Calculated properties

Cl4Cs3Rb (No. 65) | RPBE (remark: doubtful) | hole effective mass mh* harmonically averaged over directions: 1.711 m₀
Cs4Cu6Te5 (P31m), +1.6% biaxial strain in the (11-20) plane | PBE (remark: doubtful) | hole effective mass mh* harmonically averaged over directions: 4.445 m₀
Dion–Jacobson layered perovskite CsLaNb2O7, +1% uniaxial strain along [100] | PBE (remark: doubtful) | hole effective mass mh* harmonically averaged over directions: 1.599 m₀
TlGaSeTe (Fmmm), +2% uniaxial strain along [100] | PBE | hole effective mass mh* harmonically averaged over directions: 0.494 m₀ | E_strain: 2.225 meV per atom | uniaxial stress (tension positive): 1.226 GPa
La2ScAlO6 (P4/mmm) | PW91 (remark: doubtful) | hole effective mass mh* harmonically averaged over directions: 1.197 m₀
GeN8Si3Sn2 (No. 6), +2.25% biaxial strain in the (001) plane, other dimensions held | PBEsol (remark: doubtful) | hole effective mass mh* harmonically averaged over directions: 2.106 m₀
SrPbSn2O6 (P4/mmm) | PBEsol (remark: doubtful) | hole effective mass mh* harmonically averaged over directions: 1.354 m₀
MgCd2ZnTe4 (Pm), at 4.5 GPa | r²SCAN | hole effective mass mh* harmonically averaged over directions: 0.288 m₀
AlGaIn2O6 (No. 146) | PBE | hole effective mass mh* harmonically averaged over directions: 1.745 m₀
HgMg5Te6 (No. 8) | r²SCAN | hole effective mass mh* harmonically averaged over directions: 0.395 m₀
Sc2CaHfO6 (R-3), at 3 GPa | PBE | hole effective mass mh* harmonically averaged over directions: 2.935 m₀
cubic BaO3Ti (No. 221), +3% biaxial strain in the (001) plane | PBE | hole effective mass mh* harmonically averaged over directions: 1.215 m₀ | E_strain: 20.21 meV per atom | mean in-plane stress σ∥ (positive = tensile): 7.996 GPa
Sn2BiTaO6 (Pmm2) | LAK (remark: doubtful) | hole effective mass mh* harmonically averaged over directions: 0.709 m₀
Pb6S5Se (P-3m1), +4.5% biaxial strain in the (0001) plane | r²SCAN | hole effective mass mh* harmonically averaged over directions: 0.177 m₀
ClCu3S3Te (No. 160), +1.5% shear strain between [1-100] and [11-20] | PBEsol (remark: doubtful) | hole effective mass mh* harmonically averaged over directions: 0.840 m₀
ZrSiO4 (Fmmm) | PBEsol (remark: doubtful) | hole effective mass mh* harmonically averaged over directions: 1.868 m₀
O5TiW (No. 26), +0.75% shear strain between [001] and [010] | PBEsol (remark: doubtful: the cell may not be fully relaxed) | hole effective mass mh* harmonically averaged over directions: 1.708 m₀
AlGa2InSe4 (No. 156), -2% biaxial strain in the (0001) plane | PBE+D3(BJ) | hole effective mass mh* harmonically averaged over directions: 0.420 m₀ | E_strain: 7.018 meV per atom | mean in-plane stress σ∥ (positive = tensile): -2.191 GPa
O3W (No. 63) | LDA (remark: doubtful) | hole effective mass mh* harmonically averaged over directions: 1.531 m₀
anatase HfO2 (I41/amd), +1% biaxial strain in the (001) plane, other dimensions held | PBEsol (remark: doubtful) | hole effective mass mh* harmonically averaged over directions: 1.057 m₀
GeSi14Sn (No. 111) | r²SCAN | hole effective mass mh* harmonically averaged over directions: 0.222 m₀
MgZr2O5 (Cmcm) | GLLB-SC (remark: doubtful) | hole effective mass mh* harmonically averaged over directions: 1.354 m₀
AgCuHgI4 (No. 16) | GFN1-xTB (tight binding) | hole effective mass mh* harmonically averaged over directions: 1.568 m₀ | Voigt–Reuss–Hill shear modulus: 8.65 GPa | VRH Young's modulus: 22.24 GPa
MgS3Se2Zn4 (No. 160), -1.2% uniaxial strain along [1-100] | PBE | hole effective mass mh* harmonically averaged over directions: 0.391 m₀ | E_strain: 0.752 meV per atom | uniaxial stress (tension positive): -0.891 GPa